Calculations on KBOF3 (P-1) with HSE06 yield a theoretical minimum direct energy gap of 6.80 eV.
Calculations on InS (P63/mmc) with HSE06+D3 yield a theoretical minimum direct energy gap of 1.70 eV and a mass density of 4.80 g/cc. In the lab, InS (Pnnm) shows a density of 5.18 g/cm³. In the lab, InS (β, orthorhombic) shows a smallest direct gap of 2.58 eV.
Calculations on NbNaO2F2 (P2_1, No. 4) with r2SCANh yield a theoretical minimum direct energy gap of 4.41 eV, a bandgap calculated with spin–orbit coupling (SOC) of 4.37 eV, a mass density of 3.92 g/cc and an E_compound − E_competing phases of 41 meV/atom.
Calculations on Cd2OTe (I-42d, No. 122) with HSE06 yield a theoretical minimum direct energy gap of 0.62 eV, a mass density of 6.42 g/cc and an E_compound − E_competing phases of 108 meV/atom.